Simulation summary

compound & symmetry & method & net moment [μB/atom] \\
\hline
KNaLiP7 & Pbca & r2SCAN & 0.00 \\
BiPdSe$_{3}$Y$_{4}$ & R3m & r²SCAN+rVV10 & 0.00 \\
AgO$_{4}$PtRh & P2/m & r2SCAN & 0.00 \\
Ba2BiAlO6 & R-3m & r2SCAN & 0.00 \\
Sc2Si2Se & P-6m2 & r2SCAN & 0.00 \\
Cu$_{2}$MoO$_{4}$ & P2/c & r²SCAN+U & 0.00 \\
Ag$_{2}$Ru$_{3}$Te$_{7}$ & Pmn2$_{1}$ & r2SCAN & 0.00 \\
B$_{2}$N$_{6}$Zr$_{7}$ & P$\bar{3}$m1 & r2SCAN & 0.00 \\
InNa$_{2}$Pt & F$\bar{4}$3m & r2SCAN & 0.00 \\
BePtS & Pca2$_{1}$ & HSE06 & 0.00 \\
NaLiBeF4 & Pnma & r2SCAN & 0.00 \\
Nb$_{5}$PbTi$_{2}$Zr$_{2}$ & P4/mmm & PBEsol & 0.00 \\
BiLa$_{4}$LuO$_{24}$V$_{6}$ & F222 & r2SCAN & 0.00 \\
Al$_{3}$Ga$_{4}$Ge$_{14}$P$_{7}$ & Pmm2 & r2SCAN & 0.00 \\
LiO$_{4}$TaZn & Imma & r²SCANh & 0.00 \\
Be$_{3}$Mg & Pm$\bar{3}$m & PBEsol & 0.00 \\